{"formula": "Y3MgCu2AgIn2", "sg": "Amm2", "xc": "r2SCAN", "volume-specific absorption cross-section σ_abs/V of a small sphere in H₂O (400–700 nm) [μm²/μm³]": 18, "volume-specific absorption cross-section σ_abs/V of a small sphere in H₂O (700–1350 nm) [μm²/μm³]": 6.2}
{"formula": "Sc3Zn4Ga4", "sg": "Immm", "xc": "r2SCAN", "volume-specific absorption cross-section σ_abs/V of a small sphere in H₂O (400–700 nm) [μm²/μm³]": 13, "volume-specific absorption cross-section σ_abs/V of a small sphere in H₂O (700–1350 nm) [μm²/μm³]": 5.4}
{"formula": "LaAg2Zn", "sg": "Fm-3m", "xc": "r2SCAN", "volume-specific absorption cross-section σ_abs/V of a small sphere in H₂O (400–700 nm) [μm²/μm³]": 29, "volume-specific absorption cross-section σ_abs/V of a small sphere in H₂O (700–1350 nm) [μm²/μm³]": 4.8}
{"formula": "TaAlGe", "sg": "F222", "xc": "r2SCAN", "volume-specific absorption cross-section σ_abs/V of a small sphere in H₂O (400–700 nm) [μm²/μm³]": 12, "volume-specific absorption cross-section σ_abs/V of a small sphere in H₂O (700–1350 nm) [μm²/μm³]": 5.4}
{"formula": "La4AgC", "sg": "C2/c", "xc": "r2SCAN", "volume-specific absorption cross-section σ_abs/V of a small sphere in H₂O (400–700 nm) [μm²/μm³]": 23, "volume-specific absorption cross-section σ_abs/V of a small sphere in H₂O (700–1350 nm) [μm²/μm³]": 6.3}
{"formula": "BaPdSn2Si", "sg": "I4mm", "xc": "r2SCAN", "volume-specific absorption cross-section σ_abs/V of a small sphere in H₂O (400–700 nm) [μm²/μm³]": 13, "volume-specific absorption cross-section σ_abs/V of a small sphere in H₂O (700–1350 nm) [μm²/μm³]": 6.6}
{"formula": "Ca2Cu4AgGe3", "sg": "P-4m2", "xc": "r2SCAN", "volume-specific absorption cross-section σ_abs/V of a small sphere in H₂O (400–700 nm) [μm²/μm³]": 26, "volume-specific absorption cross-section σ_abs/V of a small sphere in H₂O (700–1350 nm) [μm²/μm³]": 5.9}
{"formula": "CaRhPtGa2", "sg": "I-4m2", "xc": "r2SCAN", "volume-specific absorption cross-section σ_abs/V of a small sphere in H₂O (400–700 nm) [μm²/μm³]": 21, "volume-specific absorption cross-section σ_abs/V of a small sphere in H₂O (700–1350 nm) [μm²/μm³]": 6.4}
{"formula": "Nb6InBi", "sg": "Pm-3", "xc": "r2SCAN", "volume-specific absorption cross-section σ_abs/V of a small sphere in H₂O (400–700 nm) [μm²/μm³]": 11, "volume-specific absorption cross-section σ_abs/V of a small sphere in H₂O (700–1350 nm) [μm²/μm³]": 4.0}
{"formula": "In4Sn", "sg": "C2/m", "xc": "r2SCAN", "volume-specific absorption cross-section σ_abs/V of a small sphere in H₂O (400–700 nm) [μm²/μm³]": 3.8, "volume-specific absorption cross-section σ_abs/V of a small sphere in H₂O (700–1350 nm) [μm²/μm³]": 1.1}
{"formula": "Pd9AlSn2", "sg": "P4/mmm", "xc": "r2SCAN", "volume-specific absorption cross-section σ_abs/V of a small sphere in H₂O (400–700 nm) [μm²/μm³]": 13, "volume-specific absorption cross-section σ_abs/V of a small sphere in H₂O (700–1350 nm) [μm²/μm³]": 3.0}
{"formula": "La2Ni4RhGe3", "sg": "P-4m2", "xc": "r2SCAN", "volume-specific absorption cross-section σ_abs/V of a small sphere in H₂O (400–700 nm) [μm²/μm³]": 19, "volume-specific absorption cross-section σ_abs/V of a small sphere in H₂O (700–1350 nm) [μm²/μm³]": 6.0}
{"formula": "ScHf3Ni4", "sg": "Pm", "xc": "r2SCAN", "volume-specific absorption cross-section σ_abs/V of a small sphere in H₂O (400–700 nm) [μm²/μm³]": 15, "volume-specific absorption cross-section σ_abs/V of a small sphere in H₂O (700–1350 nm) [μm²/μm³]": 5.6}
{"formula": "Ba2NiPdN", "sg": "P4/mmm", "xc": "r2SCAN", "volume-specific absorption cross-section σ_abs/V of a small sphere in H₂O (400–700 nm) [μm²/μm³]": 21, "volume-specific absorption cross-section σ_abs/V of a small sphere in H₂O (700–1350 nm) [μm²/μm³]": 5.2}
{"formula": "BaSrSb2", "sg": "Cm", "xc": "r2SCAN+rVV10", "volume-specific absorption cross-section σ_abs/V of a small sphere in H₂O (400–700 nm) [μm²/μm³]": 9.0, "volume-specific absorption cross-section σ_abs/V of a small sphere in H₂O (700–1350 nm) [μm²/μm³]": 3.3}
{"formula": "Ca2Ni4GaGe3", "sg": "P-4m2", "xc": "r2SCAN", "volume-specific absorption cross-section σ_abs/V of a small sphere in H₂O (400–700 nm) [μm²/μm³]": 29, "volume-specific absorption cross-section σ_abs/V of a small sphere in H₂O (700–1350 nm) [μm²/μm³]": 5.6}
{"formula": "Ti4NiSi", "sg": "P4/mcc", "xc": "r2SCAN", "volume-specific absorption cross-section σ_abs/V of a small sphere in H₂O (400–700 nm) [μm²/μm³]": 14, "volume-specific absorption cross-section σ_abs/V of a small sphere in H₂O (700–1350 nm) [μm²/μm³]": 4.8}
{"formula": "TiCuAl", "sg": "Cmcm", "xc": "r2SCAN", "volume-specific absorption cross-section σ_abs/V of a small sphere in H₂O (400–700 nm) [μm²/μm³]": 15, "volume-specific absorption cross-section σ_abs/V of a small sphere in H₂O (700–1350 nm) [μm²/μm³]": 5.4}
{"formula": "Ba2SrPd4Sn3", "sg": "P-4m2", "xc": "r2SCAN", "volume-specific absorption cross-section σ_abs/V of a small sphere in H₂O (400–700 nm) [μm²/μm³]": 24, "volume-specific absorption cross-section σ_abs/V of a small sphere in H₂O (700–1350 nm) [μm²/μm³]": 8.4}
{"formula": "Hf2FeRu", "sg": "P4/mmm", "xc": "r2SCAN", "volume-specific absorption cross-section σ_abs/V of a small sphere in H₂O (400–700 nm) [μm²/μm³]": 9.3, "volume-specific absorption cross-section σ_abs/V of a small sphere in H₂O (700–1350 nm) [μm²/μm³]": 5.4}
{"formula": "Hf2RhGa2", "sg": "P4/mbm", "xc": "r2SCAN", "volume-specific absorption cross-section σ_abs/V of a small sphere in H₂O (400–700 nm) [μm²/μm³]": 12, "volume-specific absorption cross-section σ_abs/V of a small sphere in H₂O (700–1350 nm) [μm²/μm³]": 5.5}
{"formula": "NiCu5", "sg": "C2/m", "xc": "r2SCAN", "volume-specific absorption cross-section σ_abs/V of a small sphere in H₂O (400–700 nm) [μm²/μm³]": 20, "volume-specific absorption cross-section σ_abs/V of a small sphere in H₂O (700–1350 nm) [μm²/μm³]": 4.2}
{"formula": "Zr5Pd4Zn", "sg": "P4/mmm", "xc": "r2SCAN", "volume-specific absorption cross-section σ_abs/V of a small sphere in H₂O (400–700 nm) [μm²/μm³]": 26, "volume-specific absorption cross-section σ_abs/V of a small sphere in H₂O (700–1350 nm) [μm²/μm³]": 4.8}
{"formula": "Cr2CoNi9", "sg": "P4/mmm", "xc": "r2SCAN", "volume-specific absorption cross-section σ_abs/V of a small sphere in H₂O (400–700 nm) [μm²/μm³]": 12, "volume-specific absorption cross-section σ_abs/V of a small sphere in H₂O (700–1350 nm) [μm²/μm³]": 3.1}